DFT results

- Al(CH3)3Cl adsorbed on Al-terminated RuAl(100): rev-vdW-DF2 (remark: this method missed its lab check; an adsorbate has partly split) formation energy (against Al(s), CH4(g), HCl(g) and H2(g)) -1.34 eV
- zinc-blende InP (F-43m), interstitial Ge, in the lowest form on its migration path: DFT (r2SCAN) (remark: this method missed its lab check) relaxation volume (charge +2, Fermi level at the valence band top) 24.8 Å³, relaxation volume (charge +2, Fermi level at the conduction band bottom) 52.2 Å³
- OH-terminated amorphous SiO2 (4.1 OH nm⁻²), reaction O-H* + Hf(OtBu)4 → O-Hf(OtBu)3* + tBuOH (Hf(OtBu)4 = tetrakis(tert-butoxo)hafnium) at a full inhibitor layer of (dimethylamino)trimethylsilane (bound by SiMe3(NMe2) + H* → SiC3H9* + C2H7N; 2.8 per nm²), less one molecule per cell,, in-plane cell area 1.45 nm², pressure of the gas 10 Pa: transition-state theory on ωB97M-V//r2SCAN+rVV10 (remark: not checked against measurements; one patch of a glass that a learned potential made; the slab has a lower form; with estimated vibrations) Arrhenius activation energy of the reaction from the adsorbed state (250 °C) 0.55 eV, log10 of the rate constant of the reaction from the adsorbed state in s⁻¹ (250 °C) 5.4, log10 of the reverse rate constant in s⁻¹ (250 °C) 5.3, Arrhenius activation energy of desorption of the gaseous product (250 °C) 0.71 eV, log10 of the rate constant of desorption of the gaseous product in s⁻¹ (250 °C) 8.5, log10 of the reaction probability per collision (250 °C) -5.5
- gas-phase dissociative electron attachment e⁻ + SnMe(OMe)3 → Sn(OMe)3 + CH3⁻: r2SCAN-D4//ωB97X-D3(BJ) (remark: not checked against measurements) thermochemical threshold energy at 0 K 2.61 eV
- TeEt2 adsorbed on hydroxylated α-Al2O3(0001), with 15.3 bridging OH per nm², coverage 0.73 per nm², intact: r2SCAN+rVV10 deformation energy of the surface 0.04 eV, deformation energy of the adsorbate 0.06 eV, interaction energy of the deformed adsorbate and surface -0.79 eV, nonlocal dispersion term of the adsorption energy -0.39 eV
- bare Mo(110) slab, C atom (bonded to 3 H and Si; one of 3 alike) of intact adsorbed SiMe3(NMe2), θ = 0.89 nm⁻²: r2SCAN+rVV10 (remark: at best metastable, as a reacted form is lower) shortest bond length C-H 1.09 Å, longest bond length C-H 1.10 Å, bond length C-Si 1.86 Å, height above the adsorbate-free surface's top heavy atom 3.3 Å
- InGaZnO4 in the amorphous phase, O atom (neighbours Ga at 1.86 Å (which has 4 O), Zn at 1.98 Å (4 O), Zn at 2.01 Å (3 O); 3.25 Å from the defect) at an O vacancy (charge +1; the missing O was bonded to 2 Ga and 2 Zn; nearest metals Ga at 1.6 Å, Zn at 1.9 Å, Zn at 2.4 Å, Ga at 2.4 Å and Zn at 3.5 Å): DFT (r2SCAN) (remark: not checked against measurements; a learned potential made the glass; this form is never the stable one in HSE06) isotropic ¹⁷O hyperfine coupling -42.7 MHz, principal ¹⁷O hyperfine value (smallest in size) -33.3 MHz, principal ¹⁷O hyperfine value (middle in size) -33.4 MHz, principal ¹⁷O hyperfine value (largest in size) -61.4 MHz
- CuAu-type GaInAs2, C dopant on an As site (CAs), In and Ga in alternate (001) planes (the real alloy is mostly random), charge -1, C2v symmetry, local vibrational mode: the 2nd highest of 3: DFT (r2SCAN) harmonic wavenumber 533 cm-1, harmonic wavenumber (64-site cell, one k-point) 538 cm-1, harmonic wavenumber (¹³C in place of ¹²C at the defect's C) 513 cm-1
- aqueous cleavage of the Si-O bond of Si(CH(CH3)2)(OH)2-OSiH3 (a cluster model of a low-k film or a silane's monolayer) by acid hydrolysis with H3O⁺, associative attack at 1 molar etchant, with 3 more water molecules included explicitly: PBE0-D3(BJ)/SMD//B3LYP-D4 (remark: this method missed its lab check; probably too high, as the hydronium must stay beside the bond) Gibbs energy of the reactant complex relative to the separated reactants (25 °C) 25.7 kJ/mol, Gibbs energy of the intermediate relative to the separated reactants (adduct, 25 °C) 96.5 kJ/mol, Gibbs energy of the product complex relative to the separated reactants (25 °C) 40.3 kJ/mol
- gas-phase ion-pair formation e⁻ + SnCl3(OPh) → SnCl3⁻ + OPh⁺ + e⁻: B2GP-PLYP-D3(BJ)//ωB97X-D3(BJ) (remark: not checked against measurements) thermochemical threshold energy at 0 K 6.82 eV
- Ru_i in amorphous AlN, for q = 0, averaged over cells with only the lowest-energy site of each counted: PBEsol on r2SCAN geometries (remark: not checked against measurements; a learned potential made the glass) solution energy (against bulk Ru) 2.88 eV, solution energy (against a free Ru atom) -4.89 eV
- bare Ru(0001) slab, surface Ru atom (bonded to 9 Ru, and to C and Si of the adsorbate; 0.2 Å above the adsorbate-free surface's top heavy atom) beside reacted SiMe3F (split into C2H6FSi (on Ru) and CH3 (on Ru)), θ = 0.99 nm⁻²: r2SCAN on r2SCAN+rVV10 geometries (remark: other products may be lower) Bader charge of Ru (ground state) -0.15 e, Bader charge of Ru (with the core hole, counting its charge) -0.43 e
- amorphous HfO2 on amorphous Al2O3, Al atom (bonded to 5 O at 1.79 to 2.19 Å; 1.7 Å from the defect's centre; 2.0 Å into the amorphous Al2O3 from the interface) at an O vacancy (charge +2; 0.3 Å into the amorphous Al2O3 from the interface) in a stack: PBEsol ΔSCF on HSE06 geometries (remark: atoms' shifts narrowly missed their lab check; one small model of the interface; includes a wider rearrangement of the stack; atoms move off their sites; the defect has rebonded away from its first site; the frozen core made Al's shifts 12% off in test molecules) core-level Al 2p binding-energy shift (relative to the mean line inside the amorphous Al2O3 without the defect) 0.57 eV, initial-state part of the Al 2p shift (relative to the mean line inside the amorphous Al2O3 without the defect) 0.69 eV, final-state (screening) part of the Al 2p shift (relative to the mean line inside the amorphous Al2O3 without the defect) -0.12 eV
- dissociative (e,2e) reaction of gas-phase TiHCl3 leading to neutral TiCl3 and the H⁺ ion: ωB97M-V//ωB97X-D3(BJ) (remark: not checked against measurements; unsure, as CCSD(T) disagrees) thermochemical threshold energy at 0 K 15.47 eV
- the gas-phase dissociation TeH(OMe) → TeH + OCH3: B2GP-PLYP-D3(BJ)//ωB97X-D3(BJ) (remark: not checked against measurements) bond dissociation energy at 0 K 2.00 eV
- hunchunite (PbAu2), cell and coordinates from the r²SCAN meta-GGA: r2SCAN+SOC + Boltzmann transport with a constant mean free path (remark: not checked against measurements) transverse orbital magnetoresistance Δρ/ρ (averaged over three axes, with field times mean free path at 100 T nm) 8.9 %, transverse orbital magnetoresistance Δρ/ρ (averaged over three axes, with field times mean free path at 1000 T nm) 270 %, longitudinal orbital magnetoresistance Δρ/ρ (averaged over three axes, with field times mean free path at 100 T nm) 2.4 %, longitudinal orbital magnetoresistance Δρ/ρ (averaged over three axes, with field times mean free path at 1000 T nm) 21 %